Calculated properties

rev-vdW-DF2//r2SCAN+rVV10 predicts that SiH4 on hydroxylated monoclinic ZrO2(-111) with 4.5 bridging OH per nm² (0.75 intact molecules per nm²) (remark: not checked against measurements; a bond of the surface opens) has an Ead (negative values indicate attraction to the surface) of -0.53 eV.
r2SCAN+rVV10 gives an adsorbed gold cluster of 4 atoms on the clean Ta-terminated θ-TaN(0001) surface (unreacted with the surface) (remark: this method missed its lab check; the program warned about an electronic state; the slab's magnetism may be an artefact) an energy of the heaped or upright form less the flat-lying form of 1.32 eV.
r2SCAN+rVV10 gives one Ar atom in a-Si3N4 (most stable site in a single supercell, center 2.69 Å from the nearest unperturbed host atom, shortest guest–host distance d(Ar–N) = 2.77 Å) (remark: not checked against measurements; a learned potential made the glass) an E(host + dissolved gas) − E(host) − E(free gas) of 0.93 eV and a zero-point correction to the dissolution energy of 0.03 eV.
PBEsol on HSE06 geometries predicts that interstitial H next to interstitial O in α-quartz SiO2 (P3221) (charge 0, spin 1/2, about C1 symmetry, nucleus: O with 2 Si at 1.60 to 1.61 Å, 2.32 Å from the atom with the most spin) has an isotropic hyperfine parameter a for ¹⁷O of -29.8 MHz, an anisotropic ¹⁷O hyperfine coupling constant b (A∥ = a + 2b) of -14.8 MHz, a ¹⁷O CQ of -5.13 MHz and a Voronoi atomic spin population ρ of 0.087 electrons.